Simulation summary

## non-crystalline In-Ga oxide of metal composition In:Ga = 3:1, O atom (bonded to 2 In and 1 Ga; 2.60 Å from the defect) at an O vacancy (charge +2; the missing O was bonded to 2 In and 2 Ga; nearest metals Ga at 2.2 Å, Ga at 2.3 Å, In at 2.3 Å, In at 2.4 Å and Ga at 3.6 Å)
r²SCAN results
remark: such values missed their lab check; a learned potential made the glass
quadrupole coupling C_Q of ¹⁷O: 4.62 MHz
field-gradient asymmetry η: 0.31

## hafnium(IV) silicate (HfSiO4) (I41/amd), silicon-on-hafnium antisite complexed with a phosphorus substitutional on silicon, charge 0, spin 1/2, about C1 symmetry, nucleus: Hf with 8 O at 2.11 to 2.26 Å, 6.21 Å from the atom with the most spin
PBEsol on HSE06 geometries results
remark: the isotropic part lacks core polarization
isotropic ¹⁷⁷Hf hyperfine coupling a: 3.48 MHz
axial ¹⁷⁷Hf hyperfine coupling b (A∥ = a + 2b): 0.16 MHz